Computed values

An O atom (neighbours Ga at 1.87 Å (which has 4 O), Ga at 2.03 Å (4 O), In at 2.21 Å (5 O), In at 2.28 Å (5 O); 2.63 Å from the defect) at interstitial H (charge -1; as H on metal; nearest metals Ga at 1.6 Å, In at 2.6 Å, Zn at 2.7 Å, In at 3.4 Å and Ga at 3.6 Å) in low-density a-InGaZnO4 model with ρ = 4.75 g·cm⁻³ was studied in r²SCAN (remark: not checked against measurements; a learned potential made the glass; usually not the lowest form at this charge; without the cell's charged background, about 0.2 eV higher per unit of positive charge; with the core hole its sign may differ), where its initial-state O 1s binding energy relative to the average for oxygen in the defect-free film equals 0.39 eV and its O 1s binding energy shift without final-state effects, relative to the same atom in the absence of the defect equals -0.67 eV.